Simulation summary

PET-OMat-S (machine-learned potential) predicts that InGa2Y3N6 (space group Amm2) has a lowest zone-centre optic mode frequency (negative when imaginary) of -248.3 cm-1.

PET-OMat-S (machine-learned potential) gives YNi2Zn (space group Pmma) a lowest zone-centre optic mode frequency (negative when imaginary) of 71.97 cm-1.

r2SCAN+D3(BJ) predicts that S2As2O9 (space group P2_1/c) (at 1.5 GPa) has a lowest zone-centre optic mode frequency (negative when imaginary) of 29.23 cm-1.

HSE06 predicts that Ta4IrZn3 (space group Pmmm) has a lowest zone-centre optic mode frequency (negative when imaginary) of 87.76 cm-1.